Computed values

| compound | space group | theory | remark | ΔH_mix relative to Mg2ScCd (I4/mmm) and Al2ScCd (I4/mmm) [meV/atom] |
|---|---|---|---|---|
| MgAlScCd | I4/mmm | PBEsol | doubtful: the cell and its end members may not have kept one structure | 30.37 |
| MgAl3Sc2Cd2 | Immm | PBEsol | doubtful: the cell and its end members may not have kept one structure | 16.38 |